{"formula": "cuprite red copper oxide", "case": "magnesium incorporated on the copper sublattice, net spin moment: 1 μB for charge 0, 0 μB for charge -1, metastable defect configuration for charge -1", "xc": "HISS", "remark": "it has rearranged away from the named sites; such values missed their lab check", "vertical electron photoionization energy of the defect in charge state -1 [eV]": 0.83, "vertical luminescence energy for valence-band hole capture, initial defect charge -1 [eV]": 2.03}
{"formula": "rutile SnO2", "sg": "P42/mnm", "case": "C on O's site, net spin 0 μB at charge +6 and 1 μB at charge +5", "xc": "HISS", "remark": "it has rearranged away from the named sites; the same atoms are lower as another defect; one charge is never the lowest (negative U); an unsure charge correction; such values missed their lab check", "vertical electron photoionization energy of the defect in charge state +5 [eV]": 2.99, "vertical luminescence energy for valence-band hole capture, initial defect charge +5 [eV]": 1.06}
{"formula": "monoclinic ZrO2", "sg": "P21/c", "case": "interstitial C, net spin 1 μB at charge -3 and 0 μB at charge -4, in a metastable form at charge -4", "xc": "HSE06", "remark": "one charge is never the lowest (negative U); the same atoms are lower as another defect; such energies were too low in their lab check", "vertical electron photoionization energy of the defect in charge state -4 [eV]": 2.54}
{"formula": "cadmium(II) telluride", "case": "interstitial hydrogen atom, net magnetization 1 μB (q = 0), 0 μB (q = -1)", "xc": "DD-r2SCAN", "remark": "one charge is never the lowest (negative U); such values missed their lab check", "vertical electron photoionization energy of the defect in charge state -1 [eV]": 1.58, "vertical luminescence energy for valence-band hole capture, initial defect charge -1 [eV]": 0.21}
{"formula": "elemental silicon", "case": "substitutional gallium atom paired with a substitutional indium atom, net magnetization 1 μB (q = -1), 0 μB (q = -2)", "xc": "DD-r2SCAN", "remark": "the pair isn't bound at some charges; such values missed their lab check", "vertical electron photoionization energy of the defect in charge state -2 [eV]": 0.23, "vertical luminescence energy for valence-band hole capture, initial defect charge -2 [eV]": 0.91}
{"formula": "c-diindium trioxide", "case": "fluorine incorporated on the oxygen sublattice paired with an indium vacancy, at the In site with 6 O neighbors (average distance 2.19 Å), spin moment 2 μB in the +2 charge state and 1 μB in the +1 charge state", "xc": "HSE06", "remark": "the same atoms are lower as another defect; the host also self-traps holes; such energies were too low in their lab check", "vertical photoionisation energy for hole release from charge state +2 [eV]": 1.69}
{"formula": "monoclinic hafnium(IV) oxide", "case": "oxygen vacancy paired with an interstitial hydrogen atom, at the O site with 4 Hf neighbors (average distance 2.20 Å), spin moment 0 μB in the -1 charge state and 1 μB in the -2 charge state", "xc": "HISS", "remark": "such values missed their lab check", "vertical electron photoionization energy of the defect in charge state -2 [eV]": 1.25}
{"formula": "α-aluminum(III) oxide", "sg": "R-3c", "case": "chlorine incorporated on the oxygen sublattice, net magnetization 1 μB (q = 0), 0 μB (q = -1)", "xc": "HISS", "remark": "one charge is never the lowest (negative U); such values missed their lab check", "vertical electron photoionization energy of the defect in charge state -1 [eV]": 3.41, "vertical luminescence energy for valence-band hole capture, initial defect charge -1 [eV]": 6.04}
{"formula": "monoclinic indium gallium zinc oxide", "sg": "P2/m", "case": "antisite gallium on the zinc sublattice paired with interstitial oxygen, ordered cation arrangement, net magnetization 1 μB (q = 0), 0 μB (q = -1)", "xc": "HSE06", "remark": "one charge is never the lowest (negative U); such energies were too low in their lab check", "vertical electron photoionization energy of the defect in charge state -1 [eV]": 2.54, "vertical luminescence energy for valence-band hole capture, initial defect charge -1 [eV]": 0.48}
{"formula": "4H-carborundum", "case": "antisite carbon on the silicon sublattice paired with an interstitial fluorine atom, h configuration on the Si sublattice, M(q = 0) = 1 μ_B, M(q = -1) = 0 μ_B, with the q = -1 state metastable", "xc": "DD-r2SCAN", "remark": "one charge is never the lowest (negative U); the pair isn't bound at some charges; such values missed their lab check", "vertical electron photoionization energy of the defect in charge state -1 [eV]": 1.53, "vertical luminescence energy for valence-band hole capture, initial defect charge -1 [eV]": 1.97}
{"formula": "HfZrO4", "sg": "Pc", "case": "Y on Zr's site, net spin 2 μB at charge +1 and 1 μB at charge 0", "xc": "r2SCAN", "remark": "the same atoms are lower as another defect; one charge would lose its carrier to a band; the host also self-traps holes; such energies were too low in their lab check", "vertical photoionisation energy for hole release from charge state +1 [eV]": 0.66}